Calculated properties

With HSE, we obtain for hexagonal CuIn [P63/mmc, #194] (under 20 GPa) a theoretical energy band gap of 0.00 eV.